At the PET-OMat-S (machine-learned potential) level, Zr2N in P42/mnm (-4.5% biaxial strain in the (001) plane) shows a volume of 15.2 Å³/atom. At the DFT-r2SCAN level, ordered Sn$_{0.875}$Si$_{0.125}$ in P3m1, no. 156 ((0001) biaxial strain, ε = +1.5%) shows a volume of 34.1 Å³/atom. At the DFT-PBEsol level, N2 Ta1 Ti1 in Cm, no. 8 shows a volume of 12.4 Å³/atom. According to MACE-MPA-0 (machine-learned potential), ordered PbZr$_{0.5}$Ti$_{0.5}$O$_{3}$ in I4mm, no. 107 has a volume of 14.2 Å³/atom.